LAK on r2SCAN geometries predicts that an O atom (bonded to 2 In and 2 Zn at 1.94 to 2.14 Å) in amorphous InGaZnO4 (cooled at 3 K/ps) (defect-free, quenched sample 4) (remark: such values missed their lab check; a learned potential made the glass) has a quadrupole coupling C_Q of ¹⁷O of -2.10 MHz.